Simulation summary

| compound | space group | case | theory | density of states within about 0.4 eV of the Fermi level [states/eV per atom] |
|---|---|---|---|---|
| Al6As3Ga12N13O2 | P3 | long dopant–dopant distance | DFT (LDA) | 0.101 |
| CuNi2S5Te | Cm | - | SG4 | 0.561 |
| HfN5Ti3Zr | R3m | neutral Ti-on-Hf antisite defect (Ti_Hf), 40-site supercell | r2SCAN+D3(BJ)-ATM+SOC | 0.395 |
| AlBGa4N4Sb2 | Cm | - | optB88-vdW | 0.235 |